- P at the Σ3 (112)[1-10] symmetric tilt grain boundary (coherent twin) in bcc W, 1.36 solute atoms per nm²: DFT-r2SCAN (remark: this method missed its lab check) segregation energy from its most stable site in bulk W (negative if bound) (most stable site) -0.73 eV